Computed values

compound & system & functional & remark & result \\
\hline
a-HfO2 with 6.7 F/nm² & reaction Mo(CO)6 → Mo(CO)5* + CO, 1.19 nm² cell & HSE06-D3(BJ)//r2SCAN+rVV10 & r2SCAN+rVV10 missed its lab check on barriers; includes a rearrangement of the surface; one patch of a glass that a learned potential made; the slab has a lower form & barrier height measured from the adsorbed state 1.46 eV \\
W (110), bare & reaction MoF6 → MoF6* (between the inhibitors) at a full inhibitor layer of ethanol (bound by EtOH → C2H5O* + ½ H2; 6.7 per nm²), 1.48 nm² cell & optB88-vdW//r2SCAN+rVV10 & not checked against measurements & ΔE_r for forming the adsorbed products from the non-interacting reactants -1.73 eV \\
clean TiN(100) surface & reaction ZnEt2 → ZnEt* + Et* (ZnEt2 = diethylzinc) at a full inhibitor layer of butanethiol (bound by BuSH → C4H9S* + ½ H2; 5.6 per nm²), less one molecule per cell,, 1.78 nm² cell & r2SCAN+rVV10 & not checked against measurements; other bonds change too; the inhibitors move aside, over an unknown barrier; the reference layer relaxed to a lower form; the top may be a constrained point on the way into the layer & E_TS − E(separated reactants) 0.45 eV; TS energy on the inhibited surface relative to that on the uninhibited surface, each at its best site 0.37 eV \\
α-cristobalite SiO2(101) surface with 4.9 NH2 groups per nm² & tricarbonyl(trimethylenemethane)ruthenium adsorbed, 1.63 nm² cell & HSE06-D3(BJ)//r2SCAN+rVV10 & not checked against measurements; the slab has a lower form; the surface is metastable, as it has a lower form & adsorption energy for molecular (undissociated) adsorption, negative if favourable -0.61 eV \\